{"compound": "hexagonal LuSiB", "space_group": "P-6m2, #187", "method": "DFT (r2SCAN)", "total magnetic moment per atom [μ_B/atom]": 0.00}
{"compound": "triclinic Sr12HgCo5Si12O42", "space_group": "P1, #1", "method": "r²SCAN+U", "G [GPa]": 39, "Young's modulus E [GPa]": 102}